Crystal  System  Functional  Remark  Absolute IR intensity A per cell (E-field perpendicular to the surface) [km/mol]
α-cristobalite SiO2(101) with 4.9 single silanols per nm²  band of the skeletal bend at CH bonded to two C and Ir (mixed with the antisymmetric Ir-C stretch of CH bonded to two C and Ir; skeletal bend at Ir bonded to four C and O; the 4th highest in wavenumber of 4 such; one mode per cell) at the reacting site after the step O-H* + Ir(MeCp)(chd) → O-Ir(chd)* + MeCpH (chd = 1,3-cyclohexadiene), 1.6 nm² cell  PBEsol  not checked against measurements; the product may have lower forms  3.3